r2SCAN ΔSCF on r2SCAN+rVV10 geometries run on α-cristobalite SiO2(101) with 4.9 single silanols per nm², C atom (in C7H5O2Ru; bonded to O and Ru; one of 2 alike) of the adsorbed product of the step O-H* + RuCpEt(CO)2 → O-Ru(C5H5)(CO)2* + C2H6, coverage 0.61 per nm² (remark: not checked against measurements; the product may have lower forms) finished: core-level C 1s binding-energy shift (relative to C bonded to O and Ru in gaseous RuCpEt(CO)2) = 0.83 eV, initial-state part of the C 1s shift (relative to C bonded to O and Ru in gaseous RuCpEt(CO)2) = 1.32 eV, final-state (screening) part of the C 1s shift (relative to C bonded to O and Ru in gaseous RuCpEt(CO)2) = -0.49 eV
r2SCAN ΔSCF on r2SCAN+rVV10 geometries run on dimerized Si(100) (2×1) with a monolayer of H, one on each dimer atom, C atom (in CHF2; bonded to H and 2 F, and to Si of the surface) of reacted CF2 (turned into CHF2 (with H from the slab, on Si)), coverage = 0.85/nm2 (remark: not checked against measurements; other products may be lower) finished: core-level C 1s binding-energy shift (relative to C bonded to 2 F in gaseous CF2) = -5.15 eV, initial-state part of the C 1s shift (relative to C bonded to 2 F in gaseous CF2) = -1.42 eV, final-state (screening) part of the C 1s shift (relative to C bonded to 2 F in gaseous CF2) = -3.73 eV
r2SCAN ΔSCF on r2SCAN+rVV10 geometries run on Ru(0001)-p(2×2)-O (θ = 1/4, hcp sites), C atom (bonded to 2 H, C and S) of intact adsorbed BuSH, coverage = 0.99/nm2 (remark: not checked against measurements) finished: core-level C 1s binding-energy shift (relative to C bonded to 2 H, C and S in gaseous BuSH, after adding the adsorbate-free surface's work function) = -1.18 eV, initial-state part of the C 1s shift (relative to C bonded to 2 H, C and S in gaseous BuSH, after adding the adsorbate-free surface's work function) = 1.20 eV, final-state (screening) part of the C 1s shift (relative to C bonded to 2 H, C and S in gaseous BuSH, after adding the adsorbate-free surface's work function) = -2.38 eV
PBEsol ΔSCF on r2SCAN+rVV10 geometries run on bare monoclinic-phase HfO₂ (1̄11) substrate, C atom (bonded to 3 H and C; one of 2 alike) of intact adsorbed ZnEt2, coverage = 0.76/nm2 (remark: not checked against measurements) finished: core-level C 1s binding-energy shift (relative to C bonded to 3 H and C in gaseous ZnEt2) = -0.64 eV
PBEsol ΔSCF on r2SCAN+rVV10 geometries run on pristine RuAl (110) facet, C atom (bonded to 2 H, N and C; one of 2 alike) of intact adsorbed HNEt2, coverage = 1.00/nm2 (remark: not checked against measurements; the hole is probably overscreened in this small cell) finished: core-level C 1s binding-energy shift (relative to C bonded to 2 H, N and C in gaseous HNEt2, after adding the adsorbate-free surface's work function) = -0.31 eV
RPBE ΔSCF on r2SCAN+rVV10 geometries run on Mo(110)-(2×1)-O (θ = 1/2, 3-fold hollow sites), C atom (bonded to O and 2 C, and to Mo of the surface) of intact adsorbed hexafluoroacetylacetone (enol), coverage = 0.89/nm2 (remark: not checked against measurements; at best metastable, as a reacted form is lower) finished: core-level C 1s binding-energy shift (relative to C bonded to O and 2 C in gaseous Hhfac, 1.31, 1.36 and 1.52 Å from its heavy neighbours, after adding the adsorbate-free surface's work function) = -3.37 eV
r2SCAN ΔSCF on r2SCAN+rVV10 geometries run on Ir(111)-(2×2) with 0.25 ML of O in fcc sites, C atom (bonded to F, and to O and Ir of the surface) of intact adsorbed CF, coverage = 0.98/nm2 (remark: not checked against measurements; at best metastable, as a reacted form is lower; a bond of the surface opens) finished: core-level C 1s binding-energy shift (relative to C bonded to 4 H in gaseous CH4, after adding the adsorbate-free surface's work function) = 2.06 eV, initial-state part of the C 1s shift (relative to C bonded to 4 H in gaseous CH4, after adding the adsorbate-free surface's work function) = 6.24 eV, final-state (screening) part of the C 1s shift (relative to C bonded to 4 H in gaseous CH4, after adding the adsorbate-free surface's work function) = -4.18 eV
r2SCAN ΔSCF on r2SCAN+rVV10 geometries run on bare monoclinic ZrO2(-111), C atom (bonded to 3 H and N; one of 5 alike) of intact adsorbed HfCp(NMe2)3, coverage 0.75 per nm² (remark: not checked against measurements) finished: core-level C 1s binding-energy shift (relative to C bonded to 3 H and N in gaseous HfCp(NMe2)3) = -0.50 eV, initial-state part of the C 1s shift (relative to C bonded to 3 H and N in gaseous HfCp(NMe2)3) = 0.70 eV, final-state (screening) part of the C 1s shift (relative to C bonded to 3 H and N in gaseous HfCp(NMe2)3) = -1.20 eV